Task: estimate the r2SCAN+rVV10 result for the reaction CH3O3S* + H2 → MeSO3H + H* at a full inhibitor layer of methanesulfonic acid (bound by MeSO3H + OH* → CH3SO3* + H2O; 0.7 per nm²) on methylated a-SiO2 slab modeling SiOCH, bearing 2.8 Si-CH3 groups and 1.4 OH groups per nm² (lateral cell area: 1.45 nm²) (remark: this method missed its lab check on layers' densities and losses; one patch of a glass that a learned potential made; the slab may have a lower form).
Answer: activation barrier from the adsorbed state 1.77 eV, ETS relative to the separated reactants 1.70 eV, ΔE, separated reactants → adsorbed products 0.82 eV, ΔE, separated reactants → separated products 1.34 eV and ΔE_des (gaseous product) 0.52 eV

Task: estimate the rev-vdW-DF2//r2SCAN+rVV10 result for the reaction O-H* + AlMe3 → O-AlMe2* + CH4 (first ligand exchange) on hydroxylated monoclinic HfO2(001), with 7.6 bridging OH per nm² (periodic cell with a 1.06 nm² cross section) (remark: r2SCAN+rVV10 missed its lab check on barriers).
Answer: activation energy from the adsorbed state 0.41 eV, TS energy relative to isolated reactants -1.13 eV and transition-state energy relative to the adsorbed products 1.36 eV

Q: What does RPBE//r2SCAN+rVV10 give for the etch step (*N)2SiF2 + CF4(g) → (*N)SiF3 + *N(CF3) (CF4 breaking the Si-N back bond; once the site has reacted with 1 HF) on F/NH-terminated a-Si3N4 (4.3 F/nm², 4.3 NH/nm²) (site: Si, initial bonds: F 1.58 Å, F 1.58 Å, N 1.72 Å, N 1.74 Å, bond broken: 1.72 Å, cell area: 1.16 nm²) (remark: r2SCAN+rVV10 missed its lab check on barriers; its edge-sharing tetrahedra may be unusually reactive; one patch of a glass that a learned potential made; one site of one small amorphous model; the surface is metastable, as it has a lower form)?
A: The activation energy from the adsorbed state is 3.75 eV, the TS energy relative to isolated reactants is 3.90 eV, the reverse barrier height is 3.97 eV and the overall activation barrier ΔE‡ (largest uphill difference between any state and a subsequent one) is 3.90 eV.

Q: What does ωB97M-V//r2SCAN+rVV10 give for the reaction O-H* + SiMe3(NHSiMe3) → O-SiMe3* + SiMe3(NH2) (first ligand exchange) on hydroxylated α-Al2O3 substrate, (0001) face, bridging OH site density 15.3 nm⁻² (1.37 nm² slab cell) (remark: r2SCAN+rVV10 missed its lab check on barriers)?
A: The activation energy from the adsorbed state is 2.24 eV, the ETS relative to separated reactants is 1.38 eV, the barrier for the back reaction of the adsorbed products is 2.40 eV and the overall reaction barrier, maximum energy rise from any state to a subsequent state, including product desorption is 2.24 eV.

Q: What does r2SCAN+rVV10 give for the reaction F* + SiF3* → SiF4 (ligand's removal by a reducing agent's fragment; following SiF4 → SiF3* + F*; the grafted Si is bonded to one Ir of the surface) on Ir(111) surface, no adsorbates or surface termination groups (1.02 nm² slab cell) (remark: not checked against measurements)?
A: The activation energy Ea is 0.39 eV and the barrier for the back reaction of the adsorbed products is 0.97 eV.

Q: What does HSE06-D3(BJ)//r2SCAN+rVV10 give for the reaction N-H* + Ru(PhEt)(Et-chd) → N-Ru(Et-chd)(PhEt·H)* (Ru(PhEt)(Et-chd) = (1-ethyl-1,4-cyclohexadiene)(ethylbenzene)ruthenium) on AlN(0001), with NH2 on three in four of the top Al atoms and NH3 on the rest (1.00 nm² cell) (remark: r2SCAN+rVV10 missed its lab check on barriers; a lower path may exist; crowded by its periodic images; the polar slab has an unscreened field)?
A: The activation barrier from the adsorbed state is 3.21 eV and the ETS relative to the separated reactants is 2.26 eV.

Q: What does ωB97M-V//r2SCAN+rVV10 give for the reaction O-H* + SnCl4 → O-SnCl3* + HCl on a-Si2N2O with NH2, OH and NH surface densities of 1.7, 3.4 and 3.4 nm⁻² (lateral cell area: 1.18 nm²) (remark: r2SCAN+rVV10 missed its lab check on barriers; its edge-sharing tetrahedra may be unusually reactive; one patch of a glass that a learned potential made; the slab has a lower form)?
A: The activation barrier from the adsorbed state is 1.05 eV and the ETS relative to the separated reactants is -0.27 eV.

Q: What does RPBE//r2SCAN+rVV10 give for the ligand transfer F* + HBr → Br* + HF, which hands Br to a top Ga atom (originally bonded to 3 F and 2 O) on surface-fluorinated β-Ga2O3(010), 11.6 F nm⁻² (lateral cell area of 1.37 nm²) (remark: r2SCAN+rVV10 missed its lab check on barriers; the barrier may be largely the molecule's release from another site; the surface is metastable, as it has a lower form; this method's largest rise lies between other states)?
A: The activation energy from the adsorbed state is -0.01 eV, the transition state energy with respect to the separated reactants is 0.00 eV, the ETS − E_products(ads) is 0.80 eV and the overall activation energy with desorption included, taken as the largest climb from any state to a later one is 0.42 eV.

Q: What does HSE06-D3(BJ)//r2SCAN+rVV10 give for the reaction O-H* + MoO2Cl2 → O-MoO2Cl* + HCl on amorphous TiO2 surface with an OH density of 4.1 nm⁻² (lateral cell area: 1.46 nm²) (remark: r2SCAN+rVV10 missed its lab check on barriers; a higher saddle may lie on the way; one patch of a glass that a learned potential made)?
A: The activation barrier from the adsorbed state is 0.36 eV and the ETS relative to the separated reactants is -1.06 eV.

Q: What does HSE06-D3(BJ)//r2SCAN+rVV10 with a ωB97M-V cluster correction give for the etch step Cl2(g) → Cl (held as an anion, near the surface but with no covalent bond to it) + Cl (on the site's own Ge and its neighbour Ge), with the surface's Ge-Ge parted (the first reaction of Cl2 near the Ge-Ge back bond of (*Ge)2(*GeCl)GeCl) on Ge(100)-(2×1), with one Cl on each dimer atom (1.28 nm² cell) (remark: r2SCAN+rVV10 missed its lab check on barriers; another bond may react more easily; the saddle covers only part of the step)?
A: The activation energy from the adsorbed state is 0.80 eV, the transition state energy with respect to the separated reactants is 0.63 eV, the activation energy of the reverse reaction is 0.25 eV and the Ea,overall (largest rise from any state to a later one) is 0.80 eV.

Task: estimate the r2SCAN+rVV10 result for the etch step (*Si)3SiF + Cl(g) → (*Si)2SiClF + *Si• (Cl• breaking the Si-Si back bond) on Si(111), with one F on each top Si atom (1.15 nm² cell) (remark: this method missed its lab check on barriers; a barrierless path may exist; its electronic state is in doubt; semilocal DFT tends to lower or remove radicals' barriers; the saddle may be that of another motion).
Answer: Ea from an intermediate 0.33 eV, backward barrier from an intermediate 0.43 eV and Ea,overall (largest rise from any state to a later one) 0.33 eV

Task: estimate the RPBE//r2SCAN+rVV10 result for the reaction GeH4(g) → GeH3* + H* (dissociative adsorption) at the two atoms of one dimer (bare Ge and bare Ge) on clean Si0.75Ge0.25(001)-2×1, strained to the lattice of Si (−1.0%) (2.36 nm² cell) (remark: r2SCAN+rVV10 missed its lab check on barriers; one random arrangement of the alloy).
Answer: activation energy from the adsorbed state 0.62 eV, ETS relative to separated reactants 0.75 eV, activation energy of the reverse reaction 1.76 eV and Ea,overall (largest energy increase from any state to a later one) 0.75 eV

Q: What does r2SCAN on r2SCAN+rVV10 geometries give for the reaction Si-H + H2 → Si-H + H2 of one molecule with one Si-H bond in hydrogenated amorphous silicon (a-Si:H) containing 10% hydrogen (H12Si108 supercell) (at one 1.5 Å bond picked for a low product, with the attacked Si bonded to 1 H and 3 Si, and the leaving H to 1 Si) (remark: barely checked against measurements; a learned potential made the glass; other bonds change too; probably about 0.2 eV too low, to judge by coupled cluster on molecules)?
A: The reaction barrier measured from the molecule's most stable state beside the bond is 2.56 eV.

Task: estimate the r2SCAN+rVV10 result for the reaction SiH4(g) → SiH3* + H* (dissociative adsorption; SiH3 goes to the Sn atom and H to the Ge atom) at neighbouring atoms of two dimers in one row (bare Ge and bare Sn) on clean Ge(001)-(2×1) (2.56 nm² slab cell) (remark: this method missed its lab check on barriers).
Answer: activation energy from the adsorbed state 0.72 eV, ETS relative to separated reactants 0.36 eV, activation energy of the reverse reaction 1.31 eV and Ea,overall (largest energy increase from any state to a later one) 0.72 eV

Task: estimate the rev-vdW-DF2//r2SCAN+rVV10 result for the reaction SiMe2(tBu)(NMe2) → C8H20NSi* + H* (by C-H scission; SiMe2(tBu)(NMe2) = (tert-butyl)(dimethylamino)dimethylsilane) on bare Ru(0001) (1.01 nm² cell) (remark: r2SCAN+rVV10 missed its lab check on barriers).
Answer: activation barrier from the adsorbed state 0.36 eV and ETS relative to the separated reactants -0.62 eV

Q: What does rev-vdW-DF2//r2SCAN+rVV10 give for the reaction HfCp2Me2 → Hf(C5H5)Me2* + C5H5* (HfCp2Me2 = bis(cyclopentadienyl)dimethylhafnium) on bare (111) face of platinum (lateral cell area: 1.07 nm²) (remark: r2SCAN+rVV10 missed its lab check on barriers; a higher saddle may lie on the way; a lower, reacted state exists; its electronic state is in doubt)?
A: The activation barrier from the adsorbed state is 0.11 eV.

Q: What does r2SCAN+rVV10 give for the reaction F* + SiMe3* → SiMe3F (ligand's removal by a reducing agent's fragment; following SiMe3F → SiMe3* + F*; the grafted Si is bonded to three Mo of the surface) on bare Mo(110) (1.12 nm² cell) (remark: not checked against measurements)?
A: The activation energy Ea is 1.37 eV, the barrier for the back reaction of the adsorbed products is 0.64 eV and the overall reaction barrier, maximum energy rise from any state to a subsequent state, including product desorption is 1.41 eV.

Q: What does r2SCAN+rVV10 give for the reaction Sn (second layer) + Si (top layer) → Sn (top layer) + Si (second layer) (direct exchange between the top two layers; the two bonded atoms swap places directly, with no adatom or vacancy to help) on H-covered Si(001)-2×1, strained by −1.5% in its plane (2.29 nm² slab cell) (remark: not checked against measurements)?
A: The activation energy Ea is 3.03 eV and the activation energy of the reverse reaction is 3.04 eV.

Task: estimate the RPBE//r2SCAN+rVV10 result for the reaction C (second layer) + Si (top layer) → C (top layer) + Si (second layer) (direct exchange between the top two layers; the two bonded atoms swap places directly, with no adatom or vacancy to help) on H-covered Si(001)-2×1, strained by −1.5% in its plane (2.29 nm² slab cell) (remark: not checked against measurements; a spin crossing wasn't calculated; a structure isn't fully relaxed; its electronic state is in doubt).
Answer: activation energy Ea 2.92 eV and activation energy of the reverse reaction 3.27 eV

Task: estimate the RPBE//r2SCAN+rVV10 result for the etch step *Mg + *OH + HCl(g) → *Mg-Cl + H2O(g) (HCl turning OH into H2O) on hydroxylated MgO(111), with 13.1 bridging OH per nm² (periodic slab with a lateral area of 0.91 nm²) (remark: not checked against measurements; a barrierless path may exist; a higher saddle may lie on the way; the saddle covers only a later part of the step; the saddle may be that of another motion).
Answer: E_act (measured from the beginning of the reaction pathway) 0.34 eV, TS energy relative to isolated reactants -0.31 eV and effective barrier (largest energy rise from an earlier to a later state along the pathway, including desorption) 0.40 eV

Task: estimate the rev-vdW-DF2//r2SCAN+rVV10 result for the reaction PhSH → SPh* + H* (by S-H scission, with the H going to the surface's N; PhSH = benzenethiol) on clean TiN(100) (lateral cell area: 1.16 nm²) (remark: r2SCAN+rVV10 missed its lab check on barriers).
Answer: activation barrier from the adsorbed state 0.18 eV and ETS relative to the separated reactants -0.85 eV

Task: estimate the HSE06-D3(BJ)//r2SCAN+rVV10 with a CCSD(T) cluster correction result for the reaction Cl* + H* → HCl(g) (recombinative desorption; both atoms leave one Si atom) with both atoms from the first of two neighbouring top atoms that aren't dimerised (SiH-Cl and SiH-H) on otherwise H-covered Ge(001)-2×1, with its top layer of Si (2.56 nm² cell) (remark: r2SCAN+rVV10 missed its lab check on barriers).
Answer: activation energy Ea 2.88 eV and barrier for the back reaction of the adsorbed products 0.51 eV

Task: estimate the RPBE//r2SCAN+rVV10 result for the reaction MeSO3H → CH3O3S* + H* (by C-H scission; MeSO3H = methanesulfonic acid) on bare W(110) (1.13 nm² cell) (remark: r2SCAN+rVV10 missed its lab check on barriers; a lower path may exist; a lower, reacted state exists).
Answer: activation barrier from the adsorbed state 0.84 eV

Task: estimate the r2SCAN+rVV10 result for the reaction Al(CH3)2* → AlCH3* + CH3* (decomposition of an adsorbed fragment; the group's CH3 moves to a surface Ga atom that is three or more bonds from its site, and its Al atom bonds to a surface N atom that is two bonds from its site) at two bonded surface atoms (Ga-H and N-Al(CH3)2) on otherwise clean GaN(10-10) surface (1.32 nm² slab cell) (remark: this method missed its lab check on barriers; no saddle was found).
Answer: ΔE‡ (from the start of the path) 0.00 eV

Task: estimate the r2SCAN+rVV10 result for the reaction Hhfac → C5HF6O2* + H* (by C-H scission; Hhfac = hexafluoroacetylacetone (enol)) on bare Cu(111) (0.88 nm² cell) (remark: this method missed its lab check on barriers).
Answer: activation barrier from the adsorbed state 1.59 eV and ETS relative to the separated reactants 0.76 eV

Q: What does r2SCAN+rVV10 give for the reaction Si2H6(g) → SiH3* + SiH3* (dissociative adsorption) at the two atoms of one dimer (bare Si and bare Si) on Si(001)-2×1 with H background coverage around the reaction site and one As surface atom at the nearest like site not bonded to that site (no hydrogen adsorbed on arsenic, 2.36 nm^2 supercell) (remark: this method missed its lab check on barriers)?
A: The activation energy from the adsorbed state is 0.53 eV, the ETS relative to separated reactants is 0.05 eV, the activation energy of the reverse reaction is 2.75 eV and the Ea,overall (largest energy increase from any state to a later one) is 0.53 eV.